[rev-vdW-DF2] adsorbate-free GaN(10-10), ordered monolayer of the amine C10H6F17N (R-NH2 → RNH2*, R = 1H,1H,2H,2H-perfluorodecyl) (remark: this kind of calculation missed its lab check; at one density or more, protons moved, so the layer isn't quite the equation's product): coverage Γ of lowest E per molecule (tested at 2.03, 2.43 and 3.04) = 2.03 molecules/nm²
[BEEF-vdW on rev-vdW-DF2 geometries] adsorbate-free NiAl(110), ordered monolayer of the carboxylic acid C11H5F17O2 (R-COOH → RCOO* + ½ H2, R = 1H,1H,2H,2H-perfluorodecyl) (remark: this kind of calculation missed its lab check): coverage Γ of lowest E per molecule (tested at 2.47, 2.89 and 3.46) = 2.89 molecules/nm²